Within GGA-PBEsol, SnZrO3 in P4mm is found to have an average volume per atom of 14.1 Å^3/atom.

Within PET-OMat-S (machine-learned potential), Cr2NiAu in P4/mmm (+2.4% uniaxial strain along [110]) is found to have an average volume per atom of 13.0 Å^3/atom.

RaIrPtSe6 in P312 was studied in GGA-PBEsol, where its average volume per atom equals 28.8 Å^3/atom.

the Ni-Ag-In-Bi compound Ni<sub>3</sub>AgInBi in P-6m2 was studied in r2SCAN meta-GGA, where its average volume per atom equals 16.2 Å^3/atom.

Within GGA-PBEsol, Hf2CoNiSi2Ge2 in P1 (P1 order with 38% unlike pairs) is found to have an average volume per atom of 14.3 Å^3/atom.

Within PET-MAD-S 1.6 (machine-learned potential), Cs<sub>2</sub>RbZn<sub>12</sub>As<sub>9</sub> (cesium rubidium zinc arsenide) in Cmmm is found to have an average volume per atom of 22.9 Å^3/atom.

Within GGA-PBEsol, Sr2SnO4 in I4/mmm (at 15 GPa) is found to have an average volume per atom of 13.4 Å^3/atom.

Within HISS, cubic perovskite KMnCl<sub>3</sub> (-1% biaxial strain in the (111) plane) is found to have an average volume per atom of 25.2 Å^3/atom.